Sn1 Te5 (space group Cmcm, no. 63) by hybrid DFT (HSE06) -> theoretical E_gap 0.00 eV